Q: What does evGW0@r2SCAN give for Sr$_4$MgZnSb$_4$ (No. 8)?
A: The computed minimum direct band gap is 1.508 eV.

Task: estimate the MS2 result for Cu3Au-type NbIr$_3$.
Answer: density of states N(E) averaged over approximately E$_F$ ± 0.2 eV 0.366 states/eV per atom and mean carrier speed at the Fermi energy 6.191 10⁵ m/s

Q: What does OFR2 give for FePdS$_2$ (No. 187)?
A: The density of states N(E) averaged over approximately E$_F$ ± 0.2 eV is 0.815 states/eV per atom, the mean carrier speed at the Fermi energy is 2.577 10⁵ m/s, the spin polarisation of the electronic states near the Fermi level is -26.06 % and the maximum spin magnetic moment on a single atom is 1.186 μB.

Task: estimate the SevenNet-l3i5 (machine-learned potential) result for Ru$_2$PtAl$_3$ (No. 123).
Answer: C$_{44}$ 53.97 GPa, polycrystalline Poisson's ratio ν (Hill average) 0.370, polycrystalline longitudinal sound velocity 5.422 km s⁻¹, isotropic aggregate V$_S$ 2.462 km s⁻¹ and Θ$_D$ (elastic) 344.5 K

Q: What does DFT-HSE06 give for RuSbP (No. 31)?
A: The computed VBM–CBM gap is 0.68 eV.

Task: estimate the OFR2 result for Ce2N2Cl5 (Cmmm) (at 4 GPa) (remark: doubtful).
Answer: density of states N(E) averaged over approximately E$_F$ ± 0.2 eV 0.917 states/eV per atom

Task: estimate the DFT-PBEsol result for HfZrSi$_2$ (No. 123) (+1% strain applied along the [100] axis) (remark: without LO-TO splitting).
Answer: highest phonon wavenumber at q = 0 (without LO–TO splitting) 366 cm⁻¹

Q: What does EAM (force field) give for PdCo2Pt5Ni2 (P2/m) (+1% uniaxial strain along [100])?
A: The V/N is 13.3 A^3/atom.